First-principles data

With PET-OMat-S (machine-learned potential), we obtain for CoNi3Ag4Cu8 (P3m1) an elastic Debye temperature of 320.3 K. With DFT (PBEsol), we obtain for HgMgSe2 (P3m1) (remark: doubtful: the gap is so narrow that the bands may be inverted) a hole mass (harmonic mean over directions) of 0.116 m_e.